Simulation summary

Crystal; Symmetry; Case; Theory; Remark; Result
Nb1 S2 Se6 W3; Imm2; neutral vacant tungsten site (next to 6 Se), 24-atom supercell; BEEF-vdW; -; density of electronic states g(E) within roughly 0.4 eV on either side of the Fermi level 0.460 states/eV per atom
intermetallic NiAgCu₆; Pm; neutral vacant silver site, 32-atom supercell; HSE06; -; density of electronic states g(E) within roughly 0.4 eV on either side of the Fermi level 0.278 states/eV per atom
CaMnIn₄S₈ (calcium manganese indium sulfide); R3m; gallium atom occupying an indium lattice site (4-fold site), substitution level 1/8; r2SCAN; not the ground state; "density of electronic states g(E) within roughly 0.4 eV on either side of the Fermi level 0.108 states/eV per atom; spin polarization P close to the Fermi level 94.70 %; net spin magnetisation per cell 9.977 μB; largest local spin magnetic moment μ_spin 4.451 μB"
Pt5 Se6 Te4; P3̄m1; indium atom occupying a platinum lattice site (next to 3 Se and 3 Te), substitution level 1/20; r2SCAN+D3(BJ); -; density of electronic states g(E) within roughly 0.4 eV on either side of the Fermi level 0.284 states/eV per atom
Sc₂InS (scandium indium sulfide); R3̄m; -; GAM; -; density of electronic states g(E) within roughly 0.4 eV on either side of the Fermi level 0.502 states/eV per atom
CaZnSi (calcium zinc silicide); P6₃/mmc; tin atom occupying a silicon lattice site, dopant: Sn, 12.5%; PBEsol+D3; -; density of electronic states g(E) within roughly 0.4 eV on either side of the Fermi level 0.294 states/eV per atom
S2 Ta1 Te2 W1; P6̄m2; -; r2SCAN+rVV10+SOC; doubtful: a reported test of magnetic order or of stability may not show what is said of it; density of electronic states g(E) within roughly 0.4 eV on either side of the Fermi level 0.547 states/eV per atom
intermetallic Hf₂Pt₉Bi; P4/mmm; neutral vacant platinum site (site 1 of 4), 24-atom supercell; PBEsol; -; density of electronic states g(E) within roughly 0.4 eV on either side of the Fermi level 0.436 states/eV per atom